| Formula | Space group | Case | Functional | Remark | Result |
|---|---|---|---|---|---|
| hexagonal CSi | P6_3mc, #186 | silicon on the carbon sublattice at the C core of a basal 90° Shockley partial, 4H polytype, Burgers vector 1/3⟨1-100⟩, line along ⟨11-20⟩, glide plane (0001), core structure: glide set, with the double-period reconstruction, one defect per 12.3 Å of line | r2SCAN meta-GGA | - | dNN(Si), bulk, q = 0 2.15 Å; q_Löwdin(Si), bulk, defect charge 0 -0.21 e; ΔV_rel (bulk, q = 0) 15.7 Å3 |
| hexagonal La2O3 | P-3m1 | Co on La's site, net spin 4 μB at charge 0 and 3 μB at charge -1 | r2SCAN meta-GGA | such energies were too low in their lab check | vertical emission energy for radiative electron capture at charge state 0 1.38 eV; vertical photoionisation energy for electron release from charge state -1 3.52 eV |
| oxidation of the Ge–Si bond in the SiGe cluster model GeH2(SiH3)-SiH3 by H2O2 in aqueous solution | - | 2 further explicit waters, etchant at 1 mol/L, multistep oxidation | LC-ωPBE-D3(BJ)/SMD//B3LYP-D4 | this method missed its lab check; in ωB97M-V/SMD it lies below a neighboring minimum, so is no barrier from that side | ΔG_TS1 vs. isolated reactants (Si–O bond making plus 2 H transfers, T = 25 °C) 125.5 kJ/mol |
| cubic AlNi | Pm-3m, #221 | random substitution of nickel by iridium, 2.8 per 100 lattice sites, or 6% of the Ni sites | DFT (PBEsol) | - | shortest Ir–Ir distance 2.91 Å; closest Ir···Ni contact 2.81 Å; closest Ir···Al contact 2.50 Å; shortest Ni–Ni distance 2.81 Å; closest Ni···Al contact 2.43 Å; shortest Al–Al distance 2.78 Å |
| o-HfO2 | Pca2_1, #29 | Ti replacing Hf next to a missing O atom, charge +1, spin 1/2, on the O site with 4 Hf at a mean 2.18 Å, about C1 symmetry, nucleus: O with 3 Hf at 2.03 to 2.13 Å, 2.99 Å from the atom with the most spin | r2SCAN on HSE06 geometries | the electron may be partly the host's own | eQV_zz/h at the ¹⁷O nucleus 1.57 MHz; Voronoi spin population of the atom 0.005 electrons |
| reaction ScCp2* + H* → Sc(Cp)* + CpH* on Sc/Si-terminated ScSi(010) (axes c < a < b) | - | - | optB88-vdW//rev-vdW-DF2 | this method puts whole depositions too far uphill | ΔE_rxn (species adsorbed separately) 1.85 eV |
| an intermediate of the gas-phase ligand exchange Ir(EtCp)(cod) + AlCl3 → Ir(cod)Cl + Al(EtCp)Cl2 | - | singlet, with both the old and the new bonds; cod: 1,5-cyclooctadiene | ωB97X-D3(BJ) | - | Ir-C internuclear distance for the bond broken in going from reactants to products 2.32 Å; bond order (Mayer) of the Ir–C bond broken on going from reactants to products 0.74; Al-Cl internuclear distance for the bond broken in going from reactants to products 2.21 Å; bond order (Mayer) of the Al–Cl bond broken on going from reactants to products 0.81; r(Ir–Cl) for the bond made in the reaction 2.42 Å; Mayer bond order of the Ir–Cl bond formed in the reaction 0.42 |
| (110) CuBr | - | reaction Cu(NH3)* + NH3(g) → Cu(NH3)2* at a top Cu atom (originally bonded to 3 Br), 1.78 nm² cell | rev-vdW-DF2//r2SCAN+rVV10 | not checked against measurements; a state is an ion pair, not a neutral adsorbed molecule; the whole slab distorted, so it may not be the real surface | reaction energy of the ligand's uptake -0.84 eV |
| ordered Hf0.5Zr0.5O2 | P-1, #2 | interstitial Ti, an ordered alloy | r2SCAN with HSE06 band edges | a lower state may be missing; less sure for a partly filled d or f shell; a charge may not be stable; the carriers may be the host's own; the host's gap may be too narrow | (-/2-) double acceptor level above the valence band 5.13 eV; (-/2-) double acceptor level below the conduction band 0.25 eV |
| the gas-phase ligand exchange Rh(EtCp)(CO)2 + Al(CH3)3 → Rh(CH3)(CO)2 + Al(EtCp)(CH3)2 | - | - | r2SCAN-D4//ωB97X-D3(BJ) | not checked against measurements; one step's saddle wasn't found in DFT | enthalpy of the singlet transition state for step 1 of 2 relative to the separated reactants at 298 K 77.2 kJ/mol |
| an extra Sb atom in amorphous Al2O3 | - | charge +1, Fermi level at mid-gap, mean over cells' lowest sites | r2SCAN+rVV10 on r2SCAN geometries | not checked against measurements; a learned potential made the glass | solution energy relative to a free Sb atom -0.28 eV |
| SiO2 on fully strained Si0.75Ge0.25(001) (a∥ = a_Si) | - | Si dangling bond (backed by two Si and one Ge, a centre of the Pb family) with added S near the interface, 0.9 Å into the Si0.75Ge0.25 from interface 1 | HSE06 hybrid DFT | one site in one model; a lower structure may be missing; this method missed its lab check | Fermi level position above the Si0.75Ge0.25 VBM where the stable charge state changes between 0 and -1 0.15 eV |
| amorphous In-Ga-Zn oxide (In:Ga:Zn = 10:1:1) | - | O atom (neighbours Ga at 2.06 Å (which has 4 O), In at 2.18 Å (5 O), In at 2.18 Å (6 O), In at 2.21 Å (6 O); 3.72 Å from the defect) at an O vacancy holding one H (charge -1; as H on metal; the missing O was bonded to 4 In; nearest metals In at 2.0 Å, In at 2.5 Å, In at 2.5 Å, Ga at 2.7 Å and In at 3.2 Å) | r2SCAN ΔSCF | not checked against measurements; a learned potential made the glass; it may ionize in a larger cell; metals trap two of the electrons, and in HSE06 such forms are almost never as stable as charge +1; includes a lasting rearrangement of the glass; without the cell's charged background, about 0.2 eV higher per unit of positive charge | O 1s chemical shift in binding energy, referenced to the average of all O sites in the defect-free film 0.29 eV |
| conversion of adsorbed Rh(acac)(CO)2 into Rh(CH3C(O)CHC(CH2)O)(CO)2* and H* on Rh(211) pre-covered with 11.2 B atoms nm⁻² | - | 1.78 nm² cell, acac: acetylacetonate | harmonic transition-state theory on RPBE//rev-vdW-DF2 | may be too fast, as any rise to the separated fragments isn't counted | log10 γ at 300 °C, γ = reaction probability per gas-surface collision -3.6 |
| diffusion of the interstitial H along the coincidence interface of RuAl(110) with N-terminated TiN(111) | - | matched at 13:21 surface cells, rotated by 11.3°, TiN strained by 1.7% and -1.2% | DFT (PBEsol) | the same calculation in r2SCAN missed its lab check; an idealized interface | migration energy along [001] 0.44 eV; migration energy along [1-10] 0.44 eV; lowest-direction migration energy relative to bulk 0.26 eV; migration barrier in the easiest direction minus the bulk's, plus the segregation energy 0.02 eV |
| reaction Hf(N(CH3)2)2(NH2)(Cp)* + H* → Hf(N(CH3)2)(NH2)(Cp)* + HN(CH3)2* on Hf/N-terminated HfN(100) | - | - | rev-vdW-DF2 | a much lower path may exist | stretched Hf-N bond length in the TS geometry (bond breaking) 3.58 Å; N–H distance in the transition state, forming bond 1.41 Å; magnitude of the TS imaginary frequency with the slab atoms held fixed 606 cm^-1; transition-state net Bader charge of the adsorbate -0.49 e; ΔE_ZPE‡ for the forward reaction -0.02 eV |
| amorphous In-Zn-O with In:Zn = 1:3 | - | Zn atom (bonded to 4 O; 3.56 Å from the defect) at an O vacancy holding two H (charge +2; as one H on metal and a hydroxyl; the missing O was bonded to 1 In and 3 Zn; nearest metals In at 1.9 Å, Zn at 2.2 Å, Zn at 2.2 Å, Zn at 2.3 Å and In at 3.3 Å) | HSE06 on r2SCAN geometries | such values missed their lab check; a learned potential made the glass | ⁶⁷Zn quadrupole coupling constant (C_Q) 12.9 MHz |
| oxygen vacancy with incorporated hydrogen near the interface between amorphous Al2O3 and the amorphous SiO2 beneath it | - | 1.2 Å into the amorphous Al2O3 from interface 2 | r2SCAN meta-GGA | one site in one model; a metastable level in HSE06; the passivant doesn't stay bonded at the defect; includes a wider rearrangement of the stack; an unsure charge correction; the same calculation in HSE06 missed its lab check | trap energy ET − EV for the +3/+2 transition, with respect to the a-Al2O3 valence band 2.20 eV |
| (0001) surface of β-Si3N4 terminated by NH2 (6.0 nm⁻²) and NH (6.0 nm⁻²) | - | etch step (*N)2(*NH)SiCl + H2O(g) → (*N)2(*NH)Si(OH) + HCl(g) (H2O replacing Cl), 1.50 nm² cell | transition-state theory on RPBE//r2SCAN+rVV10 | r2SCAN+rVV10 missed its lab check on barriers; the saddle may be that of another motion | log10 of the elementary-step rate per free surface site in s⁻¹ from the gas at p = 1 Torr and T = 25 °C -19.6; log10 of the elementary-step rate per free surface site in s⁻¹ from the gas at p = 1 Torr and T = 250 °C -9.6; log10 of the elementary-step rate per free surface site in s⁻¹ from the gas at p = 1 Torr and T = 600 °C -4.2 |
| cubic RuSi | Pm-3m, #221 | vacancy-assisted Al migration, on Ru's site, paired with a vacancy of Ru | RPBE on r2SCAN geometries | the same calculation in r2SCAN missed its lab check; may not be converged with the cell's size; an upper bound | Ea for diffusion at constant cv 3.25 eV |
| amorphous HfO2 film on amorphous In3GaZn2O8 | - | Zn atom (bonded to 3 O at 1.89 to 2.01 Å and 1 N at 1.96 Å; bonded to the added N; 1.4 Å into the amorphous In3GaZn2O8 from the interface) at an O vacancy with added NH (charge 0; 0.1 Å into the amorphous In3GaZn2O8 from the interface) in a stack | PBEsol ΔSCF on HSE06 geometries | atoms' shifts narrowly missed their lab check; one small model of the interface; a lower structure may be missing | core-level shift (CLS) of Zn 2p from its mean binding energy inside the pristine (defect-free) amorphous In3GaZn2O8 -0.37 eV; initial-state term of the Zn 2p XPS chemical shift, measured from the mean peak position within the amorphous In3GaZn2O8 layer of the model without the defect -0.13 eV; Zn 2p CLS, screening part (ref. mean line inside defect-free a-In3GaZn2O8) -0.24 eV |
| single Al adatom at an A-type step on Al(111) with Ta in every other edge site | - | - | transition-state theory on r2SCAN+rVV10 | this method missed its lab check on barriers; a lower route may have been missed; a lower site may have been missed; the adatom is metastable, as it's lower once it enters or rearranges the surface; the added element's arrangement is assumed | hop frequency per pathway along the bottom of the step at 25 °C 0.00081 s⁻¹; hop frequency per pathway along the bottom of the step at 100 °C 1.3 s⁻¹; hop frequency per pathway along the bottom of the step at 250 °C 5700 s⁻¹; hop frequency per pathway along the bottom of the step at 400 °C 600000 s⁻¹ |
| wurtzite AlN | P63mc | Ca on Al's site, charge +1, spin 1, about Cs symmetry, nucleus: Ca with 5 N at 2.16 to 2.85 Å, part of the defect, 2.23 Å from the atom with the most spin | HSE06 hybrid DFT | - | Voronoi spin population of the atom 0.099 electrons; spin-up minus spin-down s occupation in the atom's PAW sphere 0.015 electrons; net p-electron spin within the atom's projector augmented-wave sphere 0.023 electrons; integrated d spin density inside the atomic PAW sphere 0.068 electrons |
| reaction Si3H8* → SiH3SiHSiH3* + H* on Si-terminated MnP-type RhSi(011) (axes b < a < c) precovered with 4.4 CH2CHCH2 per nm² | - | 1.58 nm² cell | r2SCAN+rVV10//rev-vdW-DF2 | not checked against measurements; the layer rearranges into a higher form than its reference, and a lower one may exist; a pose with a barely broken bond is lower; an adsorbed state may be short-lived | ΔE_rxn (species adsorbed separately) -0.75 eV |